crystal & symmetry & theory & remark & result \\
\hline
Ca2TaHfO6 & R3 & AM05 & - & theoretical bandgap 0.00 eV \\
TiV2Mo intermetallic & Fm-3m, No. 225 & HISS & - & N(E) within ~0.2 eV of EF 1.362 states/eV per atom; avg. Fermi velocity vF 4.358 10⁵ m/s \\
copper gallium aluminum selenide Cu2GaAlSe4 & Aem2, No. 39 & PET-OMAD-S (machine-learned potential) & without LO-TO splitting & ω_max(Γ) 378 cm-1 \\
Sr3NiO4 & R-3c & MACE-MPA-0 (machine-learned potential) & - & average volume per atom 16.0 Å³ per atom \\